transition-state theory on r2SCAN+rVV10 gives the reaction O-H* + MoO2Br2 → O-MoOBr2(OH)* on TiN(111), with a full layer of O in the places of the next N, and H on one O in three (0.93 nm² cell, gas at 10 Pa) (remark: this method missed its lab check on sticking probabilities) a log10 of the reverse rate constant in s⁻¹ at 250 °C of 11.4.
transition-state theory on optB88-vdW//r2SCAN+rVV10 predicts that the reaction O-H* + Hf(MeCp)2Me(OMe) → O-Hf(MeCp)2Me* + MeOH (Hf(MeCp)2Me(OMe) = methoxo(methyl)bis(methylcyclopentadienyl)hafnium) at a full inhibitor layer of bis(dimethylamino)dimethylsilane (bound by SiMe2(NMe2)2 + H* → SiC4H12N* + C2H7N; 1.7 per nm²) on a-HfO<sub>2</sub> (6.7 OH/nm²) (1.19 nm² cell, gas at 10 Pa) (remark: not checked against measurements; a product has no bond to the surface, and might desorb; a surface atom is drawn up, over an unknown barrier; from a constrained structure, not a true saddle; one patch of a glass that a learned potential made; with estimated vibrations) has a log10 of the reverse rate constant in s⁻¹ at 250 °C of 5.4.
transition-state theory on optB88-vdW//r2SCAN+rVV10 gives the reaction Mo(NtBu)2(NMe2)2 → Mo(NtBu)2(NMe2)* + NMe2* (Mo(NtBu)2(NMe2)2 = bis(tert-butylimido)bis(dimethylamido)molybdenum) at a full inhibitor layer of 3-hexyne (bound by hexyne → C6H9* + ½ H2; 3.4 per nm²), less one molecule per cell, on clean (110) surface of tungsten (1.48 nm² cell, gas at 10 Pa) (remark: not checked against measurements; a higher saddle may lie on the way; a product has no bond to the surface, and might desorb; other bonds change too; the inhibitors move aside, over an unknown barrier; with estimated vibrations) a log10 of the reverse rate constant in s⁻¹ at 250 °C of -15.9.
transition-state theory on rev-vdW-DF2//r2SCAN+rVV10 predicts that the reaction RuO4 → RuO3* + O* at a full inhibitor layer of acetylacetone (enol) (bound by Hacac → C5H7O2* + ½ H2; 2.5 per nm²), less one molecule per cell, on clean (0001) surface of ruthenium (1.57 nm² cell, gas at 10 Pa) (remark: not checked against measurements; other bonds change too; with estimated vibrations) has a log10 of the reverse rate constant in s⁻¹ at 250 °C of 2.2.
transition-state theory on optB88-vdW//r2SCAN+rVV10 gives the reaction O-H* + MoOCl4 → O-MoOCl3* + HCl at a full inhibitor layer of bis(dimethylamino)dimethylsilane (bound by SiMe2(NMe2)2 + H* → SiC4H12N* + C2H7N; 1.8 per nm²), less one molecule per cell, on a-Al<sub>2</sub>O<sub>3</sub> (7.2 OH/nm²) (1.11 nm² cell, gas at 10 Pa) (remark: not checked against measurements; one patch of a glass that a learned potential made; other bonds change too; the slab has a lower form; with estimated vibrations) a log10 of the reverse rate constant in s⁻¹ at 400 °C of 5.7, an Arrhenius activation energy for desorption of the gaseous product at 400 °C of 0.40 eV and a log10 k<sub>des</sub> (k<sub>des</sub> in s⁻¹) for the gaseous product at 400 °C of 11.3.
transition-state theory on optB88-vdW//r2SCAN+rVV10 predicts that the reaction Mo(PhEt)2 → C16H19Mo* + H* (by C-H scission; Mo(PhEt)2 = bis(ethylbenzene)molybdenum) on clean (110) surface of molybdenum (1.12 nm² cell, gas at 10 Pa) (remark: r2SCAN+rVV10 missed its lab check on sticking probabilities; a lower path may exist; crowded by its periodic images) has a log10 of the reverse rate constant in s⁻¹ at 250 °C of 0.6.
transition-state theory on r2SCAN+rVV10 predicts that the reaction HfCl4 → HfCl3* + Cl* at a full inhibitor layer of hexanethiol (bound by HexSH → C6H13S* + ½ H2; 6.1 per nm²) on clean (111) surface of copper (1.48 nm² cell, gas at 10 Pa) (remark: not checked against measurements; a product has no bond to the surface, and might desorb; an inhibitor lifts off the surface, over an unknown barrier; from a constrained structure, not a true saddle; includes a rearrangement of the surface; the inhibitors move aside, over an unknown barrier; the top may be a constrained point on the way into the layer; with estimated vibrations) has a log10 of the reverse rate constant in s⁻¹ at 250 °C of 3.7.
transition-state theory on r2SCAN+rVV10 predicts that the reaction O-H* + SiH(NMe2)3 → O-SiH(NMe2)2* + HNMe2 (SiH(NMe2)3 = tris(dimethylamino)silane) at a full inhibitor layer of (dimethylamino)trimethylsilane (bound by SiMe3(NMe2) + H* → SiC3H9* + C2H7N; 2.8 per nm²) on a-SiO<sub>2</sub> (4.1 OH/nm²) (1.45 nm² cell, gas at 10 Pa) (remark: not checked against measurements; a higher saddle may lie on the way; an unconfirmed saddle; one patch of a glass that a learned potential made; the by-product is still bonded; the slab has a lower form; with estimated vibrations) has a log10 of the reverse rate constant in s⁻¹ at 250 °C of 7.0.